Calculated properties

Q: What does RPBE against the same structure relaxed again give for ZrRhSb (Pnma, No. 62) (compare: structure)?
A: The E − E_ref (RPBE, ref: lower-energy structure in the trial report) is 191 meV per atom.